First-principles data

HSE06 gives the point defect Al<sub>In</sub> (site 1 of 5) in GaIn<sub>5</sub>P<sub>4</sub>Sb<sub>2</sub> (Pm) (1-in-10 replacement) (remark: doubtful: it includes the strain energy of another functional's geometry) an energy of substitution of -0.5 eV.
OFR2 gives the point defect Se<sub>P</sub> (site 1 of 5) in Al<sub>3</sub>B<sub>5</sub>P<sub>5</sub>As<sub>3</sub> (P3m1) (1-in-15 replacement) (remark: doubtful: it includes the strain energy of another functional's geometry) an energy of substitution of 1.2 eV.
SevenNet-l3i5 (machine-learned potential) predicts that As substituting for Si (5-fold site) in SrPdSi3 (I4mm) (1 in 27) has an energy of substitution of -0.1 eV.
r²SCAN+D3(BJ)-ATM+SOC gives the point defect Lu<sub>Y</sub> in La-Y-Os compound LaYOs<sub>4</sub> (F-43m) (1-in-4 replacement) an energy of substitution of 0.0 eV.
r2SCAN predicts that Sn substituting for Al in CoPtNiAl (Cm) (1 in 9) has an energy of substitution of 1.8 eV.
PET-OMAD-S (machine-learned potential) gives the point defect Zn<sub>Ga</sub> (next to 1 Ga and 3 Pt) in Y-Pt-Ga compound Y<sub>3</sub>PtGa<sub>3</sub> (P-1) (1-in-12 replacement) an energy of substitution of 0.6 eV.
r²SCAN+D4 gives the point defect N<sub>As</sub> in chalcopyrite CdSiAs<sub>2</sub> (1-in-16 replacement) an energy of substitution of 0.1 eV.
SevenNet-l3i5 (machine-learned potential) predicts that Pd substituting for Ir in Nb2Ir2GaBi (Fdd2) (1 in 8) has an energy of substitution of 0.3 eV.
OFR2 predicts that the point defect Ti<sub>Sc</sub> (10-fold site) in scandium iron silicide Sc<sub>3</sub>FeSi<sub>3</sub> (C2/m) (1-in-18 replacement) (remark: doubtful: it includes the strain energy of another functional's geometry) has an energy of substitution of 0.4 eV.
r²SCAN+D3(BJ) gives Sb substituting for Se (site 1 of 3) in In4Se3S (Imm2) (1 in 12) an energy of substitution of 2.3 eV.
MACE-MPA-0 (machine-learned potential) predicts that the point defect K<sub>Ca</sub> in cesium calcium phosphide CsCaP (P4/nmm) (1-in-8 replacement) has an energy of substitution of 1.7 eV.
HSE06 gives the point defect La<sub>U</sub> in U-Co-In compound U<sub>2</sub>Co<sub>2</sub>In (P4/mbm) (1-in-12 replacement) (remark: doubtful: it includes the strain energy of another functional's geometry) an energy of substitution of -0.7 eV.
SevenNet-l3i5+D3(BJ) (machine-learned potential) predicts that the point defect Ge<sub>Ga</sub> (site 2 of 2) in gallium aluminum antimonide Ga<sub>4</sub>Al<sub>3</sub>Sb<sub>7</sub> (R3) (1-in-8 replacement) has an energy of substitution of 0.7 eV.
PBEsol gives the point defect In<sub>Y</sub> (next to 2 B and 4 Se) in Y<sub>5</sub>BSe<sub>4</sub> (I4/m) (1-in-15 replacement) an energy of substitution of 3.7 eV.
PET-OMat-S (machine-learned potential) gives the point defect I<sub>Br</sub> (next to 1 Bi) in Bi<sub>2</sub>Cs<sub>3</sub>Br<sub>9</sub> perovskite (1-in-18 replacement) an energy of substitution of 0.4 eV.
SevenNet-l3i5 (machine-learned potential) gives I substituting for Te (next to 1 Be and 3 Hg) in BeHg3Te4 (Amm2) (1 in 16) an energy of substitution of -0.3 eV.
HSE06 predicts that the point defect Sn<sub>Ga</sub> in Ga<sub>2</sub>In<sub>2</sub>P<sub>3</sub>As (Fmm2) (1-in-8 replacement) (remark: doubtful: it includes the strain energy of another functional's geometry) has an energy of substitution of 1.8 eV.
PBEsol gives the point defect Ba<sub>Sr</sub> in strontium lanthanum palladium arsenide SrLaPd<sub>2</sub>As<sub>2</sub> (P-3m1) (1-in-4 replacement) an energy of substitution of 0.1 eV.
PBEsol gives the point defect Co<sub>Ni</sub> in palladium nickel fluoride PdNiF<sub>6</sub> (R-3) (1-in-4 replacement) an energy of substitution of -0.4 eV.
r²SCAN+rVV10 gives the point defect Fe<sub>Ga</sub> in scandium gallium aluminum nitride ScGa<sub>2</sub>AlN<sub>4</sub> (Cmmm) (1-in-8 replacement) an energy of substitution of 0.7 eV.
TM predicts that the point defect Ag<sub>Al</sub> in Nb-Ru-Al compound NbRu<sub>2</sub>Al (Fm-3m) (1-in-8 replacement) (remark: doubtful: it includes the strain energy of another functional's geometry) has an energy of substitution of 3.3 eV.
PBEsol gives Cl substituting for P in LaRhP (I41md) (1 in 10) an energy of substitution of 0.7 eV.
HSE06 gives Ta substituting for V in Nb6VPd (I4/mmm) (1 in 4) an energy of substitution of -0.2 eV.
BEEF-vdW predicts that the point defect Mo<sub>Ti</sub> (13-fold site) in Zr-Ti-Ir compound ZrTi<sub>4</sub>Ir (C2/m) (1-in-24 replacement) (remark: doubtful: it includes the strain energy of another functional's geometry) has an energy of substitution of -0.1 eV.